First-principles data

the aqueous cleavage of the Si-O bond of SiH(OSiH3)2-OSiH3 (a cluster model of hydrogen silsesquioxane) by water (helped by H3PO4), 3 further explicit waters, etchant at 1 mol/L, associative path | ωB97M-V/SMD//B3LYP-D4 (remark: this method missed its lab check) | gas-phase electronic contribution to the activation free energy at 25 °C -14.6 kJ/mol | continuum solvation contribution to the Gibbs energy of activation at 25 °C 38.0 kJ/mol | zero-point energy contribution to the Gibbs free energy of activation at 25 °C -5.6 kJ/mol | thermal enthalpy term ΔH‡_therm of the Gibbs energy of activation at 25 °C -3.1 kJ/mol | −TΔ‡S (25 °C) 66.3 kJ/mol
amorphous InGaZnO4 cooled from the melt at 270 K/ps, O atom (neighbours Ga at 1.83 Å (which has 4 O), Zn at 1.83 Å (3 O), Zn at 1.94 Å (4 O); 2.72 Å from the defect) at an O vacancy holding one H (charge -1; as H on metal; the missing O was bonded to 1 In, 1 Ga and 2 Zn; nearest metals Ga at 1.9 Å, Zn at 2.4 Å, Zn at 2.5 Å, In at 2.9 Å and Ga at 3.4 Å) | r2SCAN (remark: not checked against measurements; a learned potential made the glass; it may ionize in a larger cell; metals trap two of the electrons, and in HSE06 such forms are almost never as stable as charge +1; without the cell's charged background, about 0.2 eV higher per unit of positive charge; with the core hole its sign may differ) | initial-state contribution to the O 1s binding energy shift from the average over O atoms in the defect-free film 0.39 eV | initial-state oxygen 1s core-electron binding energy minus that of the same atom without the defect -0.44 eV